formula & symmetry & case & method & result \\
\hline
C2H8MgN2O4S2 & P21/c & at 4 GPa & HSEsol & calculated min. direct gap 5.236 eV \\
Ta8Pt & I4/mmm & - & DFT (r2SCAN) & mean density of states in a window of roughly ±0.2 eV centred on EF 0.672 states/eV per atom \\
Sc2Sb4O8BrCl & I4/mmm & - & hybrid DFT (HSE06) & calculated min. direct gap 2.441 eV; hole conductivity effective mass (directional harmonic mean) 0.676 m_e \\
LaMnNP & P4/nmm & no spin & optB88-vdW & calculated bandgap 0.00 eV \\